{"compound": "the reaction Ru(PhEt)(chd)* → Ru(cyclo[CH2CHCHCHCHCH])(PhEt)* + H* on Ru(0001) precovered with 0.6 PhEt per nm²", "system": "1.59 nm² cell, PhEt: ethylbenzene, chd: 1,3-cyclohexadiene", "method": "harmonic transition-state theory on r²SCAN+rVV10//rev-vdW-DF2", "remark": "the same calculation in rev-vdW-DF2 missed its lab check on clean surfaces' barriers; any barrier to entering the layer is left out; may be too fast, as any rise to the separated fragments isn't counted", "log10 of the reaction probability per collision from the gas (300 °C, if the layer doesn't block it)": 0.0}
{"compound": "Si3Ge (P-4m2) containing 1.5×10²¹ cm⁻³ of substitutional P_Si (4.17% of the Si sublattice)", "system": "ordered alloy, periodic array of neutral dopants, site beside 4 Si, at the undoped r2SCAN lattice, site symmetry -42m, no spin-orbit coupling", "method": "r2SCAN", "remark": "not checked against measurements; another form is close in energy, and other methods may prefer it; the sampled k-points may miss some valleys", "Fermi level above the conduction band edge (undoped host with as many electrons in jellium) [eV]": 0.534}
{"compound": "4-atom tungsten nucleus on the clean α-Al2O3(0001) surface", "system": "unreacted adsorbed state", "method": "HSE06+D3(BJ)//r²SCAN+rVV10", "remark": "the same calculation in r2SCAN+rVV10 missed its lab check; the program warned about an electronic state; the flat form isn't level", "energy of the heaped or upright form less the flat-lying form [eV]": -0.27}
{"compound": "amorphous Si2N2O with 1.7 NH2, 3.4 OH and 3.4 NH per nm²", "system": "reaction O-H* + PCl3 → O-PCl2* + HCl, 1.18 nm² cell, gas at 10 Pa", "method": "transition-state theory on optB88-vdW//r²SCAN+rVV10", "remark": "r2SCAN+rVV10 missed its lab check on sticking probabilities; its edge-sharing tetrahedra may be unusually reactive; one patch of a glass that a learned potential made; the adsorbed by-product has given its proton to another atom; the slab has a lower form; with estimated vibrations", "log10 of the net rate per site in s⁻¹, ignoring competing reactions (150 °C)": -5.6, "log10 of the net rate per site in s⁻¹, ignoring competing reactions (250 °C)": -4.8, "log10 of the net rate per site in s⁻¹, ignoring competing reactions (350 °C)": -4.2, "log10 of the net rate per site in s⁻¹, ignoring competing reactions (450 °C)": -3.7}